Computed values

With HSE, we obtain for Ag2LaSrSb2 [P-3m1] (remark: doubtful: it includes the strain energy of another functional's geometry) an energy of formation of -0.9 eV/atom.